Computed values

Task: estimate the DFT (r2SCAN) result for the tin technetium oxide SnTc2O6 (space group C2/m).
Answer: net spin moment 0.00 μB per atom

Task: estimate the optB88-vdW result for Zr2SnSe6 (space group P-31m).
Answer: net spin moment 0.00 μB per atom